Simulation summary

amorphous GeSe2 with one added Al atom (in the +1 charge state, mean over the most stable site of each cell) was studied in r²SCAN (remark: this method missed its lab check; a learned potential made the glass; the guest binds to a flaw of the glass in some cells), where its distance from Al to its nearest neighbor equals 2.36 Å.

Within r²SCAN, Al on C's site at the Lomer edge dislocation in C in Fd-3m (Burgers vector 1/2⟨110⟩, line along ⟨110⟩, glide plane (001), core structure: 5/7 ring, one defect per 10.1 Å of line) (remark: the crystal between the cell's cores is strongly sheared) is found to have a nearest-neighbor distance of Al in bulk, q = -1 of 1.77 Å and a Löwdin charge of Al in the bulk, charge state -1 of 1.05 e.